Formula & Theory & Computed minimum direct energy gap [eV] \\
\hline
Tutton salt K$_{2}$Mg(SeO$_{4}$)$_{2}$·6H$_{2}$O & r2SCAN meta-GGA & 4.95 \\